Formula & Symmetry & Functional & Remark & Result \\
\hline
C4 Si3 Zr1 & Amm2, orthorhombic & GFN1-xTB (tight binding) & - & Hill-averaged shear modulus GH 69.46 GPa; VRH-averaged elastic modulus E 183.8 GPa; Voigt-Reuss-Hill Poisson ratio ν_VRH 0.323; polycrystalline longitudinal elastic wave velocity vl 8.452 km/s; polycrystalline transverse sound velocity 4.319 km/s \\
Sc3S2 & R-3m & PET-OMat-S (machine-learned potential) & - & Hill-averaged shear modulus GH 44.04 GPa; VRH-averaged elastic modulus E 112.2 GPa; elastic constant C11 143.8 GPa; elastic constant C12 39.38 GPa; elastic constant C13 57.62 GPa; elastic constant C33 147.7 GPa \\
Hg1 In2 Se2 & R-3m, rhombohedral & PET-OMAD-S (machine-learned potential) & doubtful: it relaxed to a cell whose proportions differ from the given one's by over 8% & Hill-averaged shear modulus GH 9.30 GPa; VRH-averaged elastic modulus E 23.37 GPa; elastic constant C11 47.89 GPa; elastic constant C12 11.83 GPa; elastic constant C13 7.86 GPa; elastic constant C33 15.34 GPa \\
Al1 In1 N2 & P-4m2, tetragonal & r²SCAN & - & Hill-averaged shear modulus GH 85.24 GPa; VRH-averaged elastic modulus E 219.7 GPa; highest Γ-point phonon frequency of the simulation cell 663.1 cm-1; alloy formation enthalpy from the F-43m parent compounds AlN and InN 64.17 meV per atom; Voigt-Reuss-Hill Poisson ratio ν_VRH 0.289; polycrystalline longitudinal elastic wave velocity vl 7.216 km/s \\
Cl6 Fr2 K1 Y1 & Fm-3m, cubic & PET-MAD-S 1.6 (machine-learned potential) & - & Hill-averaged shear modulus GH 6.29 GPa; VRH-averaged elastic modulus E 16.78 GPa; elastic constant C11 40.24 GPa; elastic constant C12 5.12 GPa; elastic constant C44 2.63 GPa; Voigt-Reuss-Hill Poisson ratio ν_VRH 0.334 \\
Fr1 Li3 S2 & P-3m1, trigonal & PET-MAD-S 1.6 (machine-learned potential) & - & Hill-averaged shear modulus GH 3.05 GPa; VRH-averaged elastic modulus E 8.02 GPa; elastic constant C11 13.77 GPa; elastic constant C12 7.04 GPa; elastic constant C13 6.34 GPa; elastic constant C33 6.27 GPa \\
Ag1 Ga1 In1 La1 & F-43m, cubic & PBEsol & - & Hill-averaged shear modulus GH 19.61 GPa; VRH-averaged elastic modulus E 53.79 GPa; elastic constant C11 97.02 GPa; elastic constant C12 56.36 GPa; elastic constant C44 19.14 GPa; Voigt-Reuss-Hill Poisson ratio ν_VRH 0.372 \\
Ag2ZnSiSe3S & Pmn21 & PBEsol & - & Hill-averaged shear modulus GH 19.10 GPa; VRH-averaged elastic modulus E 51.97 GPa; highest Γ-point phonon frequency of the simulation cell 477.3 cm-1; alloy formation enthalpy from the Pmn21 parent compounds Ag2ZnSiS4 and Ag2ZnSiSe4 -4.340 meV per atom; Voigt-Reuss-Hill Poisson ratio ν_VRH 0.360; polycrystalline longitudinal elastic wave velocity vl 4.060 km/s \\
Ag1 Mg1 P1 & P4/nmm, tetragonal & HSE06 & - & Hill-averaged shear modulus GH 37.68 GPa; VRH-averaged elastic modulus E 98.21 GPa; elastic constant C11 139.8 GPa; elastic constant C12 38.34 GPa; elastic constant C13 65.04 GPa; elastic constant C33 134.9 GPa \\
Sn2SiGeSe8 & P-1 & LDA & - & Hill-averaged shear modulus GH 20.26 GPa; VRH-averaged elastic modulus E 51.51 GPa; highest Γ-point phonon frequency of the simulation cell 353.6 cm-1; Voigt-Reuss-Hill Poisson ratio ν_VRH 0.272 \\
Cd1 Cu4 & I4/m, tetragonal & PET-OMAD-S (machine-learned potential) & - & Hill-averaged shear modulus GH 36.02 GPa; VRH-averaged elastic modulus E 99.05 GPa; elastic constant C11 174.3 GPa; elastic constant C12 95.80 GPa; elastic constant C13 124.8 GPa; elastic constant C33 147.6 GPa \\
Co2 Rh1 Ti3 & P4/mmm, tetragonal & r²SCAN & doubtful & Hill-averaged shear modulus GH 77.79 GPa; VRH-averaged elastic modulus E 203.5 GPa; elastic constant C11 263.2 GPa; elastic constant C12 137.7 GPa; elastic constant C13 124.9 GPa; elastic constant C33 289.7 GPa \\